| crystal | space group | method | net spin moment [μ_B/atom] | experimental value |
|---|---|---|---|---|
| TaI₂Br₅ | No. 107 | r²SCAN+rVV10 | 0.07 | - |
| Ta4Ru5Ga | P4/mmm | DFT-r2SCAN | 0.07 | - |
| rubidium lanthanum plutonium telluride Rb₂LaPuTe₄ | No. 10 | r²SCAN+rVV10 | 0.62 | - |
| C14 Laves phase UNi₂ | - | DFT-r2SCAN | 0.00 | saturation moment per atom 0.0433 μB (Laves phase, 5 K, from approach to saturation fit) |
| Y-Al compound Y₂Al | No. 63 | DFT-r2SCAN | 0.00 | - |
| sodium lithium copper fluoride NaLiCu₂F₈ | No. 97 | DFT-r2SCAN | 0.00 | - |
| KAgMn2Br6 | C2/c | r²SCAN+U+rVV10 | 0.00 | - |
| niobium telluride Nb₃Te₅ | No. 1 | r²SCAN+rVV10 | 0.03 | - |